compound  method  remark  result
lone cadmium atom on a free-standing one-layer 1T-SnS₂ membrane with two S vacancies, one in each face and as near each other as possible  RPBE on r2SCAN+rVV10 geometries  not checked against measurements  through-sheet diffusion barrier from where the atom lands 0.69 eV
single H atom on a pristine freestanding 1H-WS₂ monolayer  rev-vdW-DF2 on r2SCAN+rVV10 geometries  r2SCAN+rVV10 missed the one such barrier measured; bonds of the sheet break open; the atom probably desorbs more easily than it passes; partly strain, at r2SCAN+rVV10's lattice constant  permeation barrier across the sheet relative to the landing site 0.90 eV